Computed values

| compound | symmetry | case | functional | remark | result |
|---|---|---|---|---|---|
| ZrMoN2 | P-6m2, #187 | +2% biaxial strain in the (10-10) plane | GGA-PBEsol | - | D(E) averaged from about 0.2 eV below to about 0.2 eV above E_F 0.464 states/eV per atom; strain energy per atom 12.38 meV/atom; direction-averaged in-plane stress σ_ip (positive for tension) 9.353 GPa |
| LaRu2Ge2 | I4/mmm, #139 | at 8 GPa | DFT-LDA | - | D(E) averaged from about 0.2 eV below to about 0.2 eV above E_F 0.452 states/eV per atom |
| RhCu2Al6 | C2/m, #12 | at 15 GPa | GGA-PBE | doubtful | D(E) averaged from about 0.2 eV below to about 0.2 eV above E_F 0.256 states/eV per atom |
| LiTl3Ga3Bi | P4mm, #99 | +3.6% shear strain between [110] and [001] | GGA-PBEsol | - | D(E) averaged from about 0.2 eV below to about 0.2 eV above E_F 0.270 states/eV per atom; strain energy per atom 1.237 meV/atom; τ 0.495 GPa |